First-principles data

r²SCAN run on chalcopyrite BeGeP2, temperature: 450 finished: largest principal value of the r2SCAN BTE lattice thermal conductivity tensor at 450 K = 43.85 W m-1 K-1, lattice contribution to the thermal conductivity at 450 K (directional average, single isotope per element, r2SCAN + BTE) = 47.75 W m-1 K-1, four-phonon (4ph) share of scattering among the phonons responsible for heat transport at 450 K from the Peierls–Boltzmann equation in r2SCAN = 9.5 %, Λ50 at 450 K (phonon BTE, r2SCAN) = 297.6 nm, a-axis lattice thermal conductivity at 450 K (r2SCAN, phonon BTE) = 41.78 W m-1 K-1, phonon thermal conductivity along b at 450 K from r²SCAN Boltzmann transport calculations = 41.78 W m-1 K-1
r²SCAN run on Be4SeO7 in No. 216, temperature: 450 finished: largest principal value of the r2SCAN BTE lattice thermal conductivity tensor at 450 K = 27.47 W m-1 K-1, lattice contribution to the thermal conductivity at 450 K (directional average, single isotope per element, r2SCAN + BTE) = 27.83 W m-1 K-1, four-phonon (4ph) share of scattering among the phonons responsible for heat transport at 450 K from the Peierls–Boltzmann equation in r2SCAN = 8.1 %, Λ50 at 450 K (phonon BTE, r2SCAN) = 51.5 nm, a-axis lattice thermal conductivity at 450 K (r2SCAN, phonon BTE) = 27.47 W m-1 K-1, phonon thermal conductivity along b at 450 K from r²SCAN Boltzmann transport calculations = 27.47 W m-1 K-1